Q: What does r²SCAN give for B substituting for Si at the Σ9 (221)[1-10] symmetric tilt grain boundary in diamond-cubic Si (substituting on the most open Si site, charge -1, one solute atom per 1.33 nm²) (remark: not checked against measurements; no finite-size charge correction)?
A: The segregation energy from substitutional solution in bulk silicon (negative when the solute is bound) is 0.05 eV.